Computed values

With MACE-MPA-0 (machine-learned potential), we obtain for MgNbOsGa (space group F-43m, #216) a softest optical mode frequency at q = 0 (negative if unstable) of 135.4 1/cm. With GGA-PBEsol, we obtain for a neutral missing hafnium atom (VHf) (site 3 of 5) in Hf5ZrN4O6 (space group Cm, #8) (periodic cell with 32 atoms) a net magnetic moment of the simulation cell (spin only) of 3.967 μB and a largest single-site spin moment (m_max) of 0.859 μB. Calculations on a substitutional silver impurity at the gold site (AgAu) (site 2 of 5) in Au14ZnIn (space group P4/mmm, #123) (1 in every 28 substituted) with optB88-vdW (remark: doubtful: it includes the strain energy of another functional's geometry) yield a substitution energy of -0.18 eV. Calculations on Rb2Se5 (010) (space group C2/m, #12) (17.0-Å-thick slab) with MGGAC yield an electron affinity (EA) of 3.16 eV. Calculations on Nb4Rh (10-11) (space group R-3m, #166) (11.4-Å-thick slab) with HISS yield a work function φ of 3.60 eV. Calculations on a substitutional mercury impurity at the thallium site (HgTl) (6-fold site) in Nb2Tl5S4Cl9 (space group Immm, #71) (1 in every 10 substituted) with SevenNet-l3i5 (machine-learned potential) (remark: doubtful: it relaxed to a cell whose proportions differ from the given one's by over 8%) yield a substitution energy of 1.26 eV. Calculations on Rh3NiAl6 (space group P3m1, #156) with r²SCAN yield a V/N of 14.9 A^3/atom. Calculations on HfZrTa4 (space group F-43m, #216) with TPSS yield a near-Fermi-level density of states (DOS, window half-width ≈ 0.4 eV) of 1.858 states/eV per atom.